Task: estimate the r2SCAN+rVV10 result for GeIrF₈ (No. 15).
Answer: E_form -2.08 eV atom⁻¹

Task: estimate the r2SCAN+U result for β-BiFeO₃.
Answer: crystal density 8.64 g/cm³ and formation energy ΔE_cp relative to the most competing phases 23 meV atom⁻¹
As measured, BiFeO3 (perovskite, R3c) has a density of 8.331 g/cm³ (from unit-cell volume).

Q: What does r2SCAN give for GaAl₂BN₄ (No. 7)?
A: The average volume per atom is 10.0 Å³/atom.

Task: estimate the r2SCAN+rVV10 result for SnSb₂Se₃S (No. 71).
Answer: crystal density 5.75 g/cm³, formation energy ΔE_cp relative to the most competing phases 148 meV atom⁻¹, cohesive energy 3.10 eV atom⁻¹ and D(E_F) 0.22 per eV per atom

Task: estimate the HSE06 result for Na4MgIn2TiS8 (C2/m).
Answer: average volume per atom 20.0 Å³/atom

Q: What does r2SCAN give for MgSiO₃ (No. 9)?
A: The elastic shear modulus is 22 GPa and the elastic modulus (E) is 58 GPa.
As measured, MgSiO3 (perovskite (GdFeO3 type), Pnma) has a shear modulus of 184.2 GPa (Hill average). As measured, MgSiO3 (phase not stated) has a Young's modulus of 90 GPa (ceramic).

Task: estimate the r2SCAN result for Re₂FeB₆ (No. 194).
Answer: bulk modulus B_0 321 GPa

Q: What does r2SCAN+rVV10 give for CuNiFeKrS₄ (No. 1)?
A: The average volume per atom is 19.8 Å³/atom.

Task: estimate the r2SCAN result for Cr₂InC (No. 194).
Answer: crystal density 7.07 g/cm³, cohesive energy 4.26 eV atom⁻¹ and D(E_F) 0.34 per eV per atom

Task: estimate the r2SCAN result for Pr₃Lu₃CrSbTe (No. 174).
Answer: average volume per atom 29.1 Å³/atom

Task: estimate the r2SCAN result for Cu₅NbO₄ (No. 71).
Answer: crystal density 6.75 g/cm³, formation energy ΔE_cp relative to the most competing phases 265 meV atom⁻¹, cohesive energy 4.70 eV atom⁻¹ and D(E_F) 0.35 per eV per atom

Q: What does r2SCAN+rVV10 give for BiCuInSe₄ (No. 12)?
A: The crystal density is 6.59 g/cm³, the formation energy ΔE_cp relative to the most competing phases is 34 meV atom⁻¹, the cohesive energy is 3.31 eV atom⁻¹ and the D(E_F) is 0.05 per eV per atom.

Task: estimate the r2SCAN+rVV10 result for TaFe₂As₃ (No. 12).
Answer: E_form -0.19 eV atom⁻¹

Q: What does r2SCAN give for Mn5Si3-type Ti₅Si₃?
A: The crystal density is 4.38 g/cm³, the formation energy ΔE_cp relative to the most competing phases is -37 meV atom⁻¹, the cohesive energy is 5.48 eV atom⁻¹ and the D(E_F) is 0.49 per eV per atom.
Measurements on it find a density of 4.32 g/cm³ (hexagonal, X-ray density).

Task: estimate the r2SCAN+rVV10 result for TaNb₂Se₅ (No. 194).
Answer: net spin moment 0.00 μB/atom

Task: estimate the r2SCAN result for Sc₂WO₅ (No. 14).
Answer: E_form -3.15 eV atom⁻¹